{"formula": "substrate-free Hf0.5Zr0.5O2 film 8 cation layers thick, cut parallel to the (100) plane of the tetragonal P42/nmc crystal", "case": "indices in the a, b, c = 3.6, 3.6, 5.2 Å setting, Hf/Zr alternating plane by plane, after adsorption of 5 H2O per side per 37 Å² cell", "xc": "r²SCAN+rVV10", "remark": "not checked against measurements; it may have no barrier to the lower form; only metastable", "effective coordination number in cation layer 1 (counted from the surface, mean of both faces)": 6.2, "effective coordination number in cation layer 2 (counted from the surface, mean of both faces)": 6.8, "effective coordination number in cation layer 3 (counted from the surface, mean of both faces)": 6.7, "effective coordination number in cation layer 4 (counted from the surface, mean of both faces)": 6.7}